Crystal  System  Method  Remark  Result
amorphous In-Zn oxide (In:Zn = 1:3)  Zn atom (bonded to 4 O; 2.84 Å from the defect) at an O vacancy holding two H (charge +2; as one H on metal and a hydroxyl; the missing O was bonded to 3 In and 1 Zn; nearest metals Zn at 2.1 Å, In at 2.1 Å, In at 2.2 Å, In at 2.7 Å and Zn at 2.8 Å)  DFT-r2SCAN  such values missed their lab check; a learned potential made the glass; the sign means little, as η is near 1  ⁶⁷Zn NMR quadrupolar coupling parameter C_Q 16.4 MHz; electric field gradient asymmetry parameter 0.97
a-InGaZnO (In:Ga:Zn = 5:1:6)  Zn atom (bonded to 4 O; to 5 O without the defect; 3.80 Å from the defect) at an O vacancy holding one H (charge +1; as H on metal; the missing O was bonded to 1 In, 1 Ga and 1 Zn; nearest metals Zn at 1.8 Å, Ga at 2.0 Å, In at 2.7 Å, Zn at 3.3 Å and Zn at 3.4 Å)  HSE06 on r2SCAN geometries  such values missed their lab check; a learned potential made the glass  ⁶⁷Zn NMR quadrupolar coupling parameter C_Q 18.1 MHz
a-InGaZnO (In:Ga:Zn = 2:2:1)  Zn atom (bonded to 6 O at 2.02 to 2.31 Å), pristine, quenched model 6  LAK on r2SCAN geometries  such values missed their lab check; a learned potential made the glass; the sign means little, as η is near 1  ⁶⁷Zn NMR quadrupolar coupling parameter C_Q 15.9 MHz
low-density a-InGaZnO4 (ρ = 4.75 g/cm³)  Zn atom (with a share of the trapped electrons; neighbours O at 1.92, 1.95 and 1.99 Å; nearest metal In at 2.68 Å; 1.59 Å from the defect) at an O vacancy (charge 0; the missing O was bonded to 1 In and 3 Zn; nearest metals Zn at 1.6 Å, In at 1.6 Å, Zn at 2.3 Å, Zn at 3.0 Å and Zn at 3.1 Å)  LAK on r2SCAN geometries  such values missed their lab check; a learned potential made the glass; includes a lasting rearrangement of the glass  ⁶⁷Zn NMR quadrupolar coupling parameter C_Q -13.1 MHz; electric field gradient asymmetry parameter 0.77
a-InGaZnO (In:Ga:Zn = 1:1:2)  Zn atom (bonded to 4 O; to 5 O without the defect; 2.27 Å from the defect) at an O vacancy holding one H (charge +1; as H on metal; the missing O was bonded to 1 In and 3 Zn; nearest metals Zn at 1.8 Å, In at 2.1 Å, Zn at 2.3 Å, Zn at 2.5 Å and Zn at 3.6 Å)  DFT-r2SCAN  such values missed their lab check; a learned potential made the glass  ⁶⁷Zn NMR quadrupolar coupling parameter C_Q 23.1 MHz; electric field gradient asymmetry parameter 0.17
a-InGaZnO (In:Ga:Zn = 2:1:1)  Zn atom (bonded to 5 O; to 4 O without the defect; 2.62 Å from the defect) at interstitial H (charge -1; as a hydroxyl; nearest metals Ga at 2.3 Å, Ga at 2.4 Å, Zn at 2.6 Å, Zn at 2.6 Å and Zn at 2.6 Å)  DFT-r2SCAN  such values missed their lab check; a learned potential made the glass; it may ionize in a larger cell; metals trap two of the electrons, and in HSE06 such forms are almost never as stable as charge +1  ⁶⁷Zn NMR quadrupolar coupling parameter C_Q 16.0 MHz; electric field gradient asymmetry parameter 0.25
amorphous Ga-Zn mixed oxide with a molar Ga-to-Zn ratio of 1:5  Zn atom (bonded to 3 O and 1 H; to 4 O without the defect; 1.74 Å from the defect) at an O vacancy holding one H (charge -1; as H on metal; the missing O was bonded to 1 Ga and 2 Zn; nearest metals Zn at 1.8 Å, Zn at 2.1 Å, Zn at 2.7 Å, Zn at 2.7 Å and Ga at 2.9 Å)  LAK on r2SCAN geometries  such values missed their lab check; a learned potential made the glass; metals trap two of the electrons, and in HSE06 such forms are almost never as stable as charge +1  ⁶⁷Zn NMR quadrupolar coupling parameter C_Q -23.1 MHz
amorphous In-Zn mixed oxide with a molar In-to-Zn ratio of 1:1  Zn atom (bonded to 4 O; 2.46 Å from the defect) at interstitial H (charge -1; as H on metal; nearest metals Zn at 1.7 Å, In at 1.8 Å, Zn at 2.5 Å, In at 2.8 Å and Zn at 3.3 Å)  LAK on r2SCAN geometries  such values missed their lab check; a learned potential made the glass; usually not the lowest form at this charge; the sign means little, as η is near 1  ⁶⁷Zn NMR quadrupolar coupling parameter C_Q -18.8 MHz
a-InGaZnO (In:Ga:Zn = 1:3:6)  Zn atom (bonded to 4 O; to 5 O without the defect; 3.15 Å from the defect) at interstitial H (charge -1; as a hydroxyl; nearest metals Zn at 2.5 Å, Zn at 2.6 Å, Zn at 2.7 Å, Ga at 2.8 Å and Ga at 2.8 Å)  DFT-r2SCAN  such values missed their lab check; a learned potential made the glass; metals trap two of the electrons, and in HSE06 such forms are almost never as stable as charge +1  ⁶⁷Zn NMR quadrupolar coupling parameter C_Q -16.1 MHz; electric field gradient asymmetry parameter 0.50
amorphous In-Zn oxide (In:Zn = 1:5)  Zn atom (bonded to 4 O; 3.57 Å from the defect) at interstitial H (charge -1; as H on metal; nearest metals Zn at 1.7 Å, Zn at 1.9 Å, Zn at 2.3 Å, Zn at 2.6 Å and Zn at 3.1 Å)  LAK on r2SCAN geometries  such values missed their lab check; a learned potential made the glass; usually not the lowest form at this charge  ⁶⁷Zn NMR quadrupolar coupling parameter C_Q 24.5 MHz
a-InGaZnO (In:Ga:Zn = 3:1:2)  Zn atom (bonded to 4 O at 1.94 to 2.10 Å), pristine, quenched model 7  r2SCAN with semicore states  such values missed their lab check; a learned potential made the glass  ⁶⁷Zn NMR quadrupolar coupling parameter C_Q 17.1 MHz
amorphous In-Zn mixed oxide with a molar In-to-Zn ratio of 1:2  Zn atom (bonded to 5 O; 2.85 Å from the defect) at an O vacancy holding one H (charge -1; as H on metal; the missing O was bonded to 4 In; nearest metals In at 1.9 Å, In at 2.2 Å, In at 2.3 Å, In at 2.7 Å and Zn at 2.9 Å)  LAK on r2SCAN geometries  such values missed their lab check; a learned potential made the glass; it may ionize in a larger cell; metals trap two of the electrons, and in HSE06 such forms are almost never as stable as charge +1  ⁶⁷Zn NMR quadrupolar coupling parameter C_Q 13.9 MHz
a-InGaZnO (In:Ga:Zn = 2:3:1)  Zn atom (bonded to 4 O; 3.53 Å from the defect) at an O vacancy holding one H (charge -1; as H on metal; the missing O was bonded to 1 In and 2 Ga; nearest metals Ga at 2.0 Å, In at 2.1 Å, Ga at 2.2 Å, Ga at 2.6 Å and Ga at 3.4 Å)  HSE06 on r2SCAN geometries  such values missed their lab check; a learned potential made the glass; it may ionize in a larger cell; metals trap two of the electrons, and in HSE06 such forms are almost never as stable as charge +1; the sign means little, as η is near 1  ⁶⁷Zn NMR quadrupolar coupling parameter C_Q 19.9 MHz
a-InGaZnO (In:Ga:Zn = 4:2:3)  Zn atom (bonded to 4 O; 2.90 Å from the defect) at interstitial H (charge -1; as a hydroxyl; nearest metals Zn at 2.5 Å, In at 2.5 Å, In at 2.5 Å, In at 2.7 Å and Zn at 2.9 Å)  DFT-r2SCAN  such values missed their lab check; a learned potential made the glass; it may ionize in a larger cell; metals trap two of the electrons, and in HSE06 such forms are almost never as stable as charge +1; the sign means little, as η is near 1  ⁶⁷Zn NMR quadrupolar coupling parameter C_Q -11.9 MHz; electric field gradient asymmetry parameter 0.90
a-InGaZnO (In:Ga:Zn = 1:3:2)  Zn atom (bonded to 4 O at 1.92 to 2.20 Å), pristine, quenched model 1  r2SCAN with semicore states  such values missed their lab check; a learned potential made the glass  ⁶⁷Zn NMR quadrupolar coupling parameter C_Q 29.2 MHz
a-InGaZnO (In:Ga:Zn = 5:1:3)  Zn atom (bonded to 3 O; 2.64 Å from the defect) at interstitial H (charge -1; as a hydroxyl; nearest metals Zn at 2.3 Å, Zn at 2.6 Å, Zn at 2.6 Å, In at 2.7 Å and Ga at 3.0 Å)  HSE06 on r2SCAN geometries  such values missed their lab check; a learned potential made the glass; it may ionize in a larger cell; metals trap two of the electrons, and in HSE06 such forms are almost never as stable as charge +1  ⁶⁷Zn NMR quadrupolar coupling parameter C_Q -14.6 MHz
a-InGaZnO (In:Ga:Zn = 1:1:4)  Zn atom (bonded to 4 O; to 5 O without the defect; 3.33 Å from the defect) at an O vacancy (charge +2; the missing O was bonded to 4 Zn; nearest metals Zn at 2.0 Å, Zn at 2.1 Å, Zn at 2.2 Å, Zn at 2.8 Å and Zn at 3.3 Å)  LAK on r2SCAN geometries  such values missed their lab check; a learned potential made the glass  ⁶⁷Zn NMR quadrupolar coupling parameter C_Q 46.5 MHz
amorphous Ga-Zn mixed oxide with a molar Ga-to-Zn ratio of 1:2  Zn atom (bonded to 4 O at 1.91 to 2.10 Å), pristine, quenched model 2  LAK on r2SCAN geometries  such values missed their lab check; a learned potential made the glass; the sign means little, as η is near 1  ⁶⁷Zn NMR quadrupolar coupling parameter C_Q -22.4 MHz
a-InGaZnO (In:Ga:Zn = 4:1:1)  Zn atom (bonded to 5 O; to 4 O without the defect; 3.60 Å from the defect) at interstitial H (charge -1; as H on metal; nearest metals In at 1.7 Å, In at 2.1 Å, In at 3.1 Å, Ga at 3.2 Å and Ga at 3.4 Å)  DFT-r2SCAN  such values missed their lab check; a learned potential made the glass; usually not the lowest form at this charge; the sign means little, as η is near 1  ⁶⁷Zn NMR quadrupolar coupling parameter C_Q 24.6 MHz; electric field gradient asymmetry parameter 0.97